Computed values

Crystal & Functional & Remark & Length of the breaking Ti-I bond in the transition state [Å] & Transition-state imaginary-mode wavenumber with immobile slab atoms, sign dropped [cm^-1] & net QTAIM charge on the adsorbate in the transition state [e] & ΔZPE‡ (forward) [eV] \\
\hline
the reaction TiI3* → TiI2* + I* on Si/Ti-terminated C54-TiSi2(131) (axes a < b < c) & rev-vdW-DF2 & - & 3.61 & 42 & -0.29 & -0.01 \\
TiI4(ads) → TiI3(ads) + I(ads) on TiN(100) with mixed N/Ti termination & rev-vdW-DF2 & DFT didn't follow the whole path & 2.71 & 25 & -0.73 & 0.00 \\